DFT results

Compound; System; Theory; Remark; Result
α-cristobalite SiO2(101) with 4.9 single silanols per nm²; "band of the Zr-N stretch of N bonded to two C and Zr (mixed with the skeletal bend at N bonded to two C and Zr; the lower in wavenumber of 2 such; one mode per cell) at the reacting site after the step O-SiMe3* + ZrCp(NMe2)3 → O-Zr(C5H5)(NMe2)2* + SiMe3(NMe2) (earlier: SiMe3(NMe2) binds at O-H and loses NMe2 as HNMe2), 1.6 nm² cell"; rev-vdW-DF2; the product may have lower forms; average bond length for the stretching mode 2.145 Å
(0001) surface of β-Si₃N₄ bearing 6.0 NH₂ and 6.0 NH per square nanometer; band of the Si-N stretch of NH2 bonded to Hf and Si (4 modes per cell) at the reacting site after the step N-H* + HfCl4 → N-HfCl3* + HCl, 1.5 nm² cell; r2SCAN+rVV10; the product may have lower forms; "average bond length for the stretching mode 1.758 Å; Cartesian spring constant between the bonded atoms along the internuclear axis 16.5 eV/Å²; proportion of the band due to the named motion 67 %"